First-principles data

Formula & Space group & System & Functional & Remark & Result \\
\hline
lithium oxide (Li$_{2}$O) & P4$_{2}$/mnm & - & GW (G0W0 from PBEsol) & - & calculated minimum direct band gap 5.409 eV \\
ordered Ag$_{3}$In$_{0.5}$Al$_{0.5}$ & R$\bar{3}$ & - & optB86b-vdW & doubtful: it includes the strain energy of another functional's geometry & ΔH$_{f}$ 0.0 eV/atom \\
Fe9PtPd2 & P-3m1 & - & GGA-PBEsol & - & ΔH$_{f}$ 0.1 eV/atom \\
YAu3Ga2 & C2/m & (100) surface, 15.2 Å film & r²SCAN & - & electron work function 4.5 eV \\
ordered Cd$_{0.25}$Hg$_{0.25}$Zn$_{0.5}$Se & Pm & - & GGA-PBEsol & - & mass density 6.236 g cm⁻³; average nearest-neighbor distance 2.488 Å; a-axis length 5.873 Å; lattice parameter b 4.133 Å; unit-cell edge length c 8.334 Å; lattice parameter β (conventional cell) 90.06 deg \\
Y-Co-Ga compound Y$_{4}$Co$_{4}$Ga & C2/m & (010) facet, 8.0 Å film & GGA-PBEsol & - & average nearest-neighbor distance 2.446 Å; geometric slab thickness excluding atomic radii 6.132 Å; shortest interatomic distance d$_{min}$ 2.221 Å \\
ScRh3B4 & P63/m & neutral Sc vacancy, 32-atom cell, from the pure elements & HSE & doubtful: it includes the strain energy of another functional's geometry & ΔE$_{f}$ 5.1 eV \\
CaSn2Se3 & C2/m & (010) surface, 19.0 Å film & r2SCAN+rVV10 & - & calculated band gap E$_{g}$ 0.5 eV \\